Calculated properties

diamond cubic Si (Fd-3m), B on Si's site next to interstitial Mn, charge +1, C3v symmetry, local vibrational mode: the only one
functional: r2SCAN meta-GGA
proportion of the vibrational mode's kinetic energy localised on the boron of the defect: 0.88
squared amplitude of the normalized mass-weighted eigenvector on a Si atom 2.10 Å from the defect B: 0.09
angle between ⟨111⟩ and the displacement of the defect B atom: 1 °

hexagonal GaN, complex formed by a B-for-Ga substitution and a Mg-for-Ga substitution, charge -1, C1 symmetry, local vibrational mode: the 5th highest of 8, in a phonon gap
functional: r2SCAN meta-GGA
fraction of the mode's kinetic energy on one N atom 1.71 Å from the defect B atom: 0.35
proportion of the vibrational mode's kinetic energy localised on the boron of the defect: 0.27
fraction of the mode's kinetic energy on one N atom 1.69 Å from the defect B atom: 0.17
fraction of the mode's kinetic energy on one N atom 1.67 Å from the defect B atom: 0.02
angle between the c axis and the displacement of the defect B atom: 24 °

beta-Si3N4 (P63/m), Ge on Si's site next to interstitial H, charge +1, C1 symmetry, local vibrational mode: the 2nd highest of 4, a bend or wag of H across its bond to N
functional: r2SCAN meta-GGA
proportion of the vibrational mode's kinetic energy localised on the hydrogen of the defect: 0.93
fraction of the mode's kinetic energy on one N atom 1.07 Å from the defect H atom: 0.04
angle between the c axis and the displacement of the defect H atom: 90 °

4H-SiC (P63mc), interstitial C next to interstitial N, 4H polytype, charge +1, Cs symmetry, local vibrational mode: the 2nd highest of 5
functional: r2SCAN meta-GGA
proportion of the vibrational mode's kinetic energy localised on the carbon of the defect: 0.46
modal kinetic energy fraction (one C at 1.34 Å from the defect C): 0.36
modal kinetic energy fraction (one C at 1.42 Å from the defect C): 0.11
squared amplitude of the normalized mass-weighted eigenvector on a Si atom 1.71 Å from the defect C: 0.03
angle between the c axis and the displacement of the defect C atom: 73 °

low quartz (SiO2), complex formed by a B-for-Si substitution and a P-for-Si substitution, charge +1, C1 symmetry, local vibrational mode: the highest of 2, in a phonon gap
functional: r2SCAN meta-GGA
fraction of the mode's kinetic energy on one O atom 1.51 Å from the defect P atom: 0.03

baddeleyite-type HfO2, complex formed by a Ti-for-Hf substitution and interstitial H, charge +1, C1 symmetry, local vibrational mode: the highest of 2, mainly a stretch of O-H
functional: r2SCAN meta-GGA
proportion of the vibrational mode's kinetic energy localised on the hydrogen of the defect: 0.94
fraction of the mode's kinetic energy on one O atom 0.97 Å from the defect H atom: 0.06